Computed values

| formula | case | functional | remark | surface stress along the 5.69 Å cell edge (tensile positive) [N/m] | abs. shear surface stress (along the 5.69 Å cell axis) [N/m] |
|---|---|---|---|---|---|
| a free-standing (101) film of 8 cation layers cut from non-polar orthorhombic (Pbcn) Hf0.5Zr0.5O2 | indexed on a 4.9 × 5.7 × 5.2 Å cell, Hf and Zr in alternate planes, bare | r2SCAN+rVV10 | not checked against measurements; it may have no barrier to the lower form; only metastable | 2.59 | 0.30 |